First-principles data

According to ωB97X-D3(BJ), an intermediate of the gas-phase ligand exchange Cu(P(CH3)3)Cp + AlCl3 → Cu(P(CH3)3)Cl + AlCpCl2 (singlet, with both the old and the new bonds) has a d(Al–C) for the bond formed by the reaction of 2.04 Å and a bond order (Mayer) of the Al–C bond formed on going from reactants to products of 0.91.

According to ωB97X-D3(BJ), the gas-phase protonolysis TS for Al(C2H5)2F + HF → Al(C2H5)F2 + C2H6 (on the singlet potential energy surface) has a length of the breaking Al–C bond of 2.04 Å, a breaking-bond Al-C MBO of 0.81, a length of the breaking H–F bond of 1.03 Å, a breaking-bond H-F MBO of 0.65, a length of the forming Al–F bond of 1.97 Å and a forming-bond Al-F Mayer BO of 0.43.